Formula	Space group	Theory	Remark	Result
monolayer GaS stacked on monolayer WTeSe	-	r²SCAN+rVV10	-	binding energy E_b 14.9 meV/Å²; interlayer distance 3.51 Å; interfacial dipole step ΔV -0.0443 eV
Pmn21 Cu3PSe4(010) on Fm-3m CeO2(111)	-	r²SCAN+rVV10 with HSE06 band edges	-	E_v(Cu3PSe4) - E_v(CeO2) 2.30 eV; E_c(Cu3PSe4) - E_c(CeO2) -0.108 eV
P63/mmc Ti3SiC2(0001) on 6H SiC(0001)B	-	r²SCAN+rVV10	this method failed a lab check: work of separation	separation work 6.17 J m⁻²
Ti3SnO8	P2	HSE06	-	theoretical VBM–CBM gap 4.01 eV
YMg(100) (Pm-3m) on top of BaSrTi2O6(110) (I4mm) [perovskite (100)]	-	r²SCAN+rVV10	this method failed a lab check: work of separation	separation work 3.97 J m⁻²
P42/mnm MnF2(100) on Fd-3m C(100)	-	r²SCAN+rVV10	-	separation work 0.784 J m⁻²; shortest interatomic distance across the interface 2.17 Å; interface dipole barrier 0.815 eV
TiN(100) (Fm-3m) on top of Si(110) (Fd-3m), coincidence cell 2	-	r²SCAN+rVV10	this method failed a lab check: work of separation	separation work 1.47 J m⁻²
W2C(010) (Pbcn) on top of Cu(111) (Fm-3m), coincidence cell 3	-	r²SCAN+rVV10	-	separation work 4.06 J m⁻²; shortest interatomic distance across the interface 2.09 Å; contact potential difference Φ(W2C) − Φ(Cu) -0.208 eV
BeY/a-Al2O3 interface	-	r²SCAN	a learned potential made the glass	work function of the metal surface exposed by separating the interface 2.99 eV; unrelaxed W_ad 3.37 J m⁻²
Ti2NbAl5	I4/mmm, no. 139	r²SCAN	-	exothermicity of the reaction with Mg(s) 0.00 eV per Mg atom; mass of Mg taken up in step 1 relative to initial sample mass 0.0 %
Ag3PS4(010) (Pmn21) with a Si(111) (Fd-3m) overlayer	-	r²SCAN+rVV10 with HSE06 band edges	-	E_v(Si) - E_v(Ag3PS4) 0.456 eV; E_c(Si) - E_c(Ag3PS4) -0.725 eV
P-3m1 MgI2(0001) on P21/c Bi2O3(010), fit 2	-	r²SCAN+rVV10	-	separation work 0.203 J m⁻²; shortest interatomic distance across the interface 3.44 Å; interface dipole barrier -0.0294 eV
PtF4(010) (Fdd2) on top of SrGa4O7(100) (C2/c)	-	r²SCAN+rVV10	-	separation work 1.20 J m⁻²; shortest interatomic distance across the interface 1.97 Å; interface dipole barrier 4.36 eV
BaSc2Te4	Pnma, no. 62	r²SCAN	-	high-frequency dielectric constant ε_∞ (r2SCAN) 9.30
Zr(10-11) (P63/mmc) on top of BAs(110) (F-43m)	-	r²SCAN+rVV10	this method failed a lab check: work of separation	separation work 3.23 J m⁻²
InTaO4(010) (P2/c) with a RhF3(01-12) (R-3c) overlayer	-	r²SCAN+rVV10 with HSE06 band edges	-	E_v(RhF3) - E_v(InTaO4) -0.0810 eV; E_c(RhF3) - E_c(InTaO4) -2.24 eV